DFT results

At the rev-vdW-DF2 level, an atomically thin sheet of Sn4S3Se shows a calculated smallest direct gap of 1.141 eV.
At the HSE06@PBE level, Ge2ZrSnO6 (R3m) (pressurized to 9 GPa) shows a calculated smallest direct gap of 4.188 eV.
At the SCAN level, AlNaTe2 (I4/mcm) (+3% uniaxial deformation along [100]) shows a calculated smallest direct gap of 1.776 eV.
At the DFT-HSE06 level, an atomically thin sheet of SnTiS4 (biaxially strained in plane by +2%) shows a calculated smallest direct gap of 1.556 eV.
According to DFT-HSE06, ruthenium disulfide (RuS2) (Pa-3) (using the RuSe2 cell parameters) has a calculated smallest direct gap of 1.834 eV. In the lab, unstrained RuS2 (Pa-3) shows a smallest direct gap of 1.85 eV.
According to GLLB-SC, BeTeO4 (I-4) ([100], [001] shear strain component = +5.4%) has a calculated smallest direct gap of 5.679 eV.
At the DFT-PBE level, SnGeSi14 (P-4m2) shows a calculated smallest direct gap of 0.326 eV.
At the GW (G0W0 from PBEsol) level, lithium indium oxide (LiInO2) (P4/nmm) (+1.5% (001) biaxial strain, out-of-plane dimension fixed) shows a calculated smallest direct gap of 2.610 eV.